compound; space group; case; method; remark; result
RuCaO4; I41/amd; biaxial ε_∥ = -1%, (001) plane; DFT-PBEsol; -; net magnetization 0.00 μB/atom
MoCrO3; R-3c; -; SCAN; -; net magnetization 0.71 μB/atom
ordered Zr0.75Ti0.25Sb; P-6m2; ordered, space group P-6m2, 50% unlike pairs; MACE-MPA-0 (machine-learned potential); -; "aggregate shear-wave velocity V_S 2.680 km s⁻¹; Debye temperature from elastic constants 308.6 K"
Cu2Au6Ca3Ba; R3m; -; vdW-DF-cx; doubtful: it includes the strain energy of another functional's geometry; formation energy per atom -0.48 eV per atom
C14H8Fe2N6O4S4; P-1; under an applied pressure of 4 GPa; rVV10; doubtful; hole effective mass m_h* harmonically averaged over directions 2.088 mₑ
BiSnAu2; R-3m; -; rMS-RPBEl; doubtful: it includes the strain energy of another functional's geometry; formation energy per atom -0.10 eV per atom
Sn3ZrO; Pm-3m; -; DFT-r2SCAN; -; bulk modulus 94 GPa
CGeSi3; C2/m; -; DFT-r2SCAN; -; density of electronic states g(E) within roughly 0.2 eV on either side of the Fermi level 0.094 states/eV per atom